{"formula": "cubic GaNi2Mg", "sg": "Pm-3m", "xc": "DFT (PBEsol)", "formation energy per atom [eV atom⁻¹]": -0.33}
{"formula": "orthorhombic Ag2Ir2Ca3SrN2", "sg": "Pmna", "xc": "r2SCAN meta-GGA", "formation energy per atom [eV atom⁻¹]": -0.62}
{"formula": "orthorhombic MgIn2O4 (magnesium indium oxide)", "sg": "Cmce", "xc": "DFT (PBEsol)", "formation energy per atom [eV atom⁻¹]": -1.85}
{"formula": "hexagonal Ag2BaGe3", "sg": "P6/mmm", "xc": "SevenNet-l3i5 (machine-learned potential)", "formation energy per atom [eV atom⁻¹]": -0.21}
{"formula": "triclinic Ti2VTaSe8", "sg": "P-1", "xc": "rVV10", "formation energy per atom [eV atom⁻¹]": -0.88}
{"formula": "rhombohedral InScSe3", "sg": "R3m", "xc": "r2SCAN+D3(BJ)", "formation energy per atom [eV atom⁻¹]": -1.31}
{"formula": "monoclinic NbAlCa2O6", "sg": "C2/m", "xc": "HSE06 hybrid DFT", "formation energy per atom [eV atom⁻¹]": -3.14}
{"formula": "SnP", "sg": "Cmc21", "xc": "r2SCAN+D3(BJ)", "formation energy per atom [eV atom⁻¹]": 0.03}
{"formula": "monoclinic Bi2PbO4", "sg": "C2/m", "xc": "PBEsol+D3(BJ)", "remark": "doubtful: it includes the strain energy of another functional's geometry", "formation energy per atom [eV atom⁻¹]": -1.14}
{"formula": "cubic Zn5Sr", "sg": "F-43m", "xc": "PET-OMat-S (machine-learned potential)", "formation energy per atom [eV atom⁻¹]": -0.06}
{"formula": "CdHgZn3S5", "sg": "R3m", "xc": "HSE06 hybrid DFT", "remark": "doubtful: it includes the strain energy of another functional's geometry", "formation energy per atom [eV atom⁻¹]": -0.72}
{"formula": "monoclinic PtMo2TaSe8", "sg": "P2/m", "xc": "SOGGA", "remark": "doubtful: it includes the strain energy of another functional's geometry", "formation energy per atom [eV atom⁻¹]": -0.41}
{"formula": "rhombohedral SnCr2CuO6", "sg": "R3", "xc": "TPSS", "remark": "doubtful: it includes the strain energy of another functional's geometry", "formation energy per atom [eV atom⁻¹]": -1.56}
{"formula": "cubic CaGeTe2", "sg": "Fd-3m", "xc": "r2SCAN meta-GGA", "formation energy per atom [eV atom⁻¹]": -0.89}
{"formula": "trigonal SnAlV6", "sg": "P-3", "xc": "PET-MAD-S 1.6 (machine-learned potential)", "formation energy per atom [eV atom⁻¹]": -0.15}
{"formula": "trigonal Ta2Nb2SSe7", "sg": "P3m1", "xc": "HSE06+D3(BJ)", "remark": "doubtful: it includes the strain energy of another functional's geometry", "formation energy per atom [eV atom⁻¹]": -0.93}
{"formula": "monoclinic Fe6Mn", "sg": "C2/m", "xc": "r2SCAN meta-GGA", "remark": "not the ground state; doubtful: it relaxed to a cell whose proportions differ from the given one's by over 8%", "formation energy per atom [eV atom⁻¹]": 0.11}
{"formula": "rhombohedral Sn2GeTe6", "sg": "R-3", "xc": "rev-vdW-DF2", "formation energy per atom [eV atom⁻¹]": -0.09}
{"formula": "monoclinic CaAg2Br4", "sg": "C2/m", "xc": "r2SCAN meta-GGA", "formation energy per atom [eV atom⁻¹]": -1.33}
{"formula": "tetragonal Cr5VTa4", "sg": "P4/mmm", "xc": "BEEF-vdW", "remark": "doubtful: it includes the strain energy of another functional's geometry", "formation energy per atom [eV atom⁻¹]": -0.01}
{"formula": "trigonal Lu3PBi2", "sg": "P-3m1", "xc": "r2SCAN meta-GGA", "formation energy per atom [eV atom⁻¹]": -1.16}
{"formula": "trigonal AlGaInAs3", "sg": "P3m1", "xc": "r2SCAN meta-GGA", "formation energy per atom [eV atom⁻¹]": -0.47}
{"formula": "monoclinic NiRh6Mg", "sg": "C2/m", "xc": "DFT (PBEsol)", "formation energy per atom [eV atom⁻¹]": -0.08}
{"formula": "cubic CuCoNiW", "sg": "F-43m", "xc": "DFT-LDA", "remark": "doubtful: it includes the strain energy of another functional's geometry", "formation energy per atom [eV atom⁻¹]": 0.10}